Computed values

crystal	case	method	bond length from Fe to the ligand's alcohol O [Å]	Fe-O(carboxy) bond length [Å]	distance from Fe to the nearest coordinated water oxygen [Å]	max. iron–water bond length r(Fe–Ow) [Å]
[Fe(C₃H₆NO₃)(H₂O)₄]²⁺(aq)	octahedral, sextet, ligand bound by 1 alcohol O and 1 carboxyl O, protonated at amine N; ligand, in any protonation state: L-serinate	B3LYP-D4/C-PCM with no outer waters	1.840	1.982	2.112	2.153